Calculated properties

Q: What does DFT-r2SCAN give for Pd<sub>5</sub>AgTe in P4/mmm, No. 123?
A: The mean atomic volume is 17.2 Å3/atom.